crystal  symmetry  system  method  specific surface energy [J/m^2]
Pb4O2SBr2  No. 12  (010) surface plane, slab thickness = 4.1 Å  SevenNet-0 (machine-learned potential)  0.19